| formula | symmetry | system | theory | calculated smallest direct gap [eV] |
|---|---|---|---|---|
| Ba3WO6 | C2/m | (010) surface, 9.1 Å film | HSE12 | 3.745 |
| PbCd4Te5 | Imm2, no. 44 | - | GGA-PBEsol | 1.393 |
| SrCaHgP2 | Cmc2_1, no. 36 | (100) facet, thickness t = 8.5 Å | HSE | 1.274 |
| MgAg2GeO4 | I-4, no. 82 | (100) facet, thickness t = 10.0 Å | HSE | 2.087 |
| Ba4SbTe2Cl | I4/mmm | (100) surface, 13.7 Å film | HSE | 1.306 |
| B3NPAs | Cm, no. 8 | (010) facet, thickness t = 8.9 Å | HSE | 2.140 |
| chalcopyrite lithium aluminum telluride | - | - | HISS | 3.345 |
| ZnAlAsS | R3m, no. 160 | (11-20) facet, thickness t = 9.8 Å | HISS | 3.029 |